Simulation summary

atomic I adsorbed on Si-terminated C54-TiSi2(111) by rev-vdW-DF2 -> adsorption-induced change in zero-point energy 0.01 eV, net Bader charge of the adsorbate -0.40 e, work-function difference between the surface with and without the adsorbate, one adsorbate per 1.36 nm² 0.11 eV, ω_max of the adsorbate (harmonic) 101 cm⁻¹
HN(CH3)2 adsorbate on the aluminum-terminated (001) face of θ-CuAl2 by rev-vdW-DF2 -> adsorption-induced change in zero-point energy 0.07 eV, net Bader charge of the adsorbate -0.13 e, work-function difference between the surface with and without the adsorbate, one adsorbate per 1.46 nm² -0.65 eV, ω_max of the adsorbate (harmonic) 3181 cm⁻¹
SiI3CH3 adsorbed on the Si-terminated (112) surface of tetragonal MoSi2 by rev-vdW-DF2 -> adsorption-induced change in zero-point energy 0.01 eV, net Bader charge of the adsorbate 0.03 e, work-function difference between the surface with and without the adsorbate, one adsorbate per 1.24 nm² -0.75 eV, ω_max of the adsorbate (harmonic) 3040 cm⁻¹
C6H6 adsorbate on Al-terminated γ-TiAl (110) by rev-vdW-DF2 -> adsorption-induced change in zero-point energy 0.02 eV, net Bader charge of the adsorbate -0.04 e, work-function difference between the surface with and without the adsorbate, one adsorbate per 1.37 nm² -0.26 eV, ω_max of the adsorbate (harmonic) 3099 cm⁻¹